{"formula": "TeSe", "sg": "P1, no. 1", "case": "P1 atomic arrangement with 67% mixed pairs", "xc": "DFT (PBE)", "remark": "doubtful: it includes the strain energy of another functional's geometry", "E − E(C2 order, 100% unlike pairs) [meV/atom]": 6.048}